Calculated properties

Se4Sn5Te in I4/mmm, #139 / HSEsol / calculated bandgap 0.00 eV [experimental value: SnSe0.8Te0.2 (alloy, Pnma): optical gap 0.6 eV (298 K, Te content approximately 20%, near solubility limit)]
Sb2Te3 in P-3m1, +2% uniaxial strain along [1-100] / SCAN+rVV10 / E(ε) − E(0) 2.339 meV atom⁻¹ / uniaxial stress (tension positive) 1.119 GPa
WC-type TeZr / GGA-PBEsol / C33 205.3 GPa / C44 114.4 GPa / polycrystalline Poisson's ratio ν (Hill average) 0.252 / polycrystalline longitudinal sound velocity 4.928 km/s / S-wave velocity of the polycrystalline material 2.840 km/s / Debye characteristic temperature from elastic data 328.6 K
La5Pb3Zn in P63/mcm, #193 / r²SCAN / cell volume per atom 32.4 Å3/atom
Ca2Ni2O5 in P4/mmm, +3.6% biaxial strain in the (110) plane / GGA-PBEsol / mean density of states in a window of roughly ±0.2 eV centred on EF 0.577 states/eV per atom / E(ε) − E(0) 23.02 meV atom⁻¹ / mean in-plane stress σ∥ (positive = tensile) 8.986 GPa
Cd2GeNa2Sn in P-6m2, #187 / SevenNet-l3i5 (machine-learned potential) / cell volume per atom 24.3 Å3/atom
F2O6P2Si in P-3, #147, (0001) biaxial strain, ε∥ = +1.5%, ε⊥ = 0 / HSE06+D3 / calculated minimum vertical band gap 8.615 eV / E(ε) − E(0) 1.716 meV atom⁻¹ / mean in-plane stress σ∥ (positive = tensile) 2.191 GPa
C6H8N2O2 in P21/c, +2.4% biaxial strain in the (001) plane, other dimensions held / rVV10 / calculated bandgap 2.09 eV
Mn4TaTi in F-43m, #216 / SOGGA / total magnetic moment per atom 0.36 μ_B/atom
4H-CGe in P63mc, #186 / evGW@r2SCAN / calculated bandgap 3.09 eV
S5SeTeZn7 in R3m, #160 / Stillinger-Weber (force field) / wavenumber of the lowest-lying optical phonon at the Brillouin zone centre (negative if imaginary) 32.29 cm⁻¹
Cu2Si2Zn in C2/m, #12, (001) biaxial strain, ε∥ = +2%, ε⊥ = 0 / HSE / mean density of states in a window of roughly ±0.2 eV centred on EF 0.248 states/eV per atom / E(ε) − E(0) 7.938 meV atom⁻¹ / mean in-plane stress σ∥ (positive = tensile) 4.116 GPa